DFT results

| compound | system | theory | remark | thermochemical threshold energy at 0 K [eV] |
|---|---|---|---|---|
| gas-phase dissociative electron attachment e⁻ + B(allyl)Me2 → B(allyl)Me⁻ + CH3 | - | r2SCAN-D4//ωB97X-D3(BJ) | not checked against measurements | 2.30 |
| the gas-phase dissociative ionization e⁻ + ZnCl(OiPr) → ZnCl + OiPr⁺ (rearranged) + 2 e⁻ | - | ωB97M-V//ωB97X-D3(BJ) | not checked against measurements; unsure, as CCSD(T) disagrees | 9.14 |
| electron-impact ion-pair formation from gas-phase SeH(SiH3) producing SeH⁻ and SiH3⁺ | - | PBE0-D3(BJ)//ωB97X-D3(BJ) | not checked against measurements | 9.31 |
| e + InH → In+ + H- + e (ion-pair production, gas phase) | - | ωB97M-V//ωB97X-D3(BJ) | not checked against measurements | 7.48 |
| gas-phase dissociative ionization e⁻ + SiMe(OEt)2 → Si(OEt)2⁺ + CH3 + 2 e⁻ | - | r2SCAN-D4//ωB97X-D3(BJ) | not checked against measurements | 9.81 |
| the gas-phase dissociative electron attachment e⁻ + Mo(N2) → Mo⁻ + N2 | - | CCSD(T)//ωB97X-D3(BJ) | not checked against measurements | -0.70 |
| gas-phase dissociative ionization e⁻ + Ir(acac)(C2H4) → Ir(acac) + C2H4⁺ + 2 e⁻ | acac: acetylacetonato | PBE0-D3(BJ)//ωB97X-D3(BJ) | not checked against measurements | 12.80 |
| gas-phase ion-pair formation e⁻ + GeCl2(SMe2) → GeCl2⁻ + Me2S⁺ + e⁻ | - | PBE0-D3(BJ)//ωB97X-D3(BJ) | not checked against measurements | 7.85 |
| dissociative attachment process e + GaFBr2 → F + GaBr2⁻ in the gas phase | - | PBE0-D3(BJ)//ωB97X-D3(BJ) | not checked against measurements | 1.90 |
| the gas-phase dissociative electron attachment e⁻ + IrCl(NH2) → Ir(NH2) + Cl⁻ | - | CCSD(T)//ωB97X-D3(BJ) | not checked against measurements; a ground state's spin is unsure; spin-contaminated | 0.38 |
| gas-phase ion-pair dissociation e⁻ + RuCl3(OH) → RuCl2(OH)⁺ + Cl⁻ + e⁻ | - | ωB97M-V//ωB97X-D3(BJ) | not checked against measurements | 8.18 |
| the gas-phase dissociative electron attachment e⁻ + CH2FCHF2 → CH2FCHF⁻ (as loosely held pieces) + F | parent molecule: 1,1,2-trifluoroethane | ωB97M-V//ωB97X-D3(BJ) | not checked against measurements | 2.96 |
| La⁻ production from gas-phase LaS by electron attachment with S atom loss | - | r2SCAN-D4//ωB97X-D3(BJ) | not checked against measurements; an atom's spin-orbit lowering may be too small | 5.30 |
| dissociative electron ionisation of an isolated TeBr3 molecule into TeBr2⁺, atomic bromine and 2 outgoing electrons | - | CCSD(T)//ωB97X-D3(BJ) | not checked against measurements | 9.56 |
| electron-impact dissociative attachment of SeOF2 gas forming SeF2 and O⁻ | - | r2SCAN-D4//ωB97X-D3(BJ) | not checked against measurements | 3.27 |
| gas-phase ion-pair dissociation e⁻ + TiClI → TiI⁺ + Cl⁻ + e⁻ | - | CCSD(T)//ωB97X-D3(BJ) | not checked against measurements | 8.39 |
| gas-phase dissociative electron attachment e⁻ + SiF2(OEt) → SiF2⁻ + OEt | - | B2GP-PLYP-D3(BJ)//ωB97X-D3(BJ) | not checked against measurements; a structure keeps a stray imaginary mode | 2.65 |
| gas-phase electron-impact dissociative ionization e + Ru(NH2)2 → Ru(NH2)⁺ + NH2 + 2e | - | r2SCAN-D4//ωB97X-D3(BJ) | not checked against measurements; a ground state's spin is unsure | 10.46 |
| gas-phase dissociative electron attachment e⁻ + ScCl3(NHMe2) → ScCl3⁻ + HNMe2 | - | r2SCAN-D4//ωB97X-D3(BJ) | not checked against measurements | -0.05 |
| gas-phase dissociative ionization e⁻ + ZrCpMe2 → ZrCpMe + CH3⁺ + 2 e⁻ | - | B2GP-PLYP-D3(BJ)//ωB97X-D3(BJ) | not checked against measurements | 12.74 |
| the gas-phase dissociative ionization e⁻ + SiH3(OCH2CF3) → SiH3 + OCH2CF3⁺ (rearranged) + 2 e⁻ | - | B2GP-PLYP-D3(BJ)//ωB97X-D3(BJ) | not checked against measurements | 12.56 |
| gas-phase ion-pair formation e⁻ + SiCpMe2 → SiMe2⁺ + Cp⁻ + e⁻ | - | r2SCAN-D4//ωB97X-D3(BJ) | not checked against measurements | 7.96 |
| electron-impact dissociative attachment of InClBr gas forming InBr and Cl⁻ | - | B2GP-PLYP-D3(BJ)//ωB97X-D3(BJ) | not checked against measurements | -1.69 |
| the gas-phase dissociative ionization e⁻ + GaH(OMe)2 → Ga(OMe)2 + H⁺ + 2 e⁻ | - | B2GP-PLYP-D3(BJ)//ωB97X-D3(BJ) | not checked against measurements | 16.91 |
| dissociative (e,2e) reaction of gas-phase CF3Br leading to neutral CF3 and the Br⁺ ion | - | B2GP-PLYP-D3(BJ)//ωB97X-D3(BJ) | this method's mean absolute error is over its lab check's limit | 14.52 |
| the gas-phase dissociative electron attachment e⁻ + LaCp → La⁻ + Cp | - | B2GP-PLYP-D3(BJ)//ωB97X-D3(BJ) | not checked against measurements; a ground state's spin is unsure; an atom's spin-orbit lowering may be too small | 4.00 |
| gas-phase dissociative electron attachment e⁻ + Ga(NMe2)3 → Ga(NMe2)2⁻ + NMe2 | - | PBE0-D3(BJ)//ωB97X-D3(BJ) | not checked against measurements | 1.44 |
| the gas-phase dissociative ionization e⁻ + WOCl4(OH2) → WOCl3(OH2) + Cl⁺ + 2 e⁻ | - | PBE0-D3(BJ)//ωB97X-D3(BJ) | not checked against measurements | 15.59 |
| gas-phase dissociative ionization e⁻ + TaCl5(NHMe2) → TaCl4(NHMe2) + Cl⁺ + 2 e⁻ | - | ωB97M-V//ωB97X-D3(BJ) | not checked against measurements | 16.54 |
| gas-phase ion-pair formation e⁻ + SnCpMe3 → SnCpMe2⁺ + CH3⁻ + e⁻ | - | r2SCAN-D4//ωB97X-D3(BJ) | not checked against measurements | 8.67 |
| gas-phase ion-pair dissociation e⁻ + CHFBr2 → CFBr2⁺ + H⁻ + e⁻ | - | CCSD(T)//ωB97X-D3(BJ) | not checked against measurements | 11.40 |
| the gas-phase dissociative electron attachment e⁻ + W(CO)3(PH3) → W(CO)3⁻ + PH3 | - | B2GP-PLYP-D3(BJ)//ωB97X-D3(BJ) | not checked against measurements | -0.12 |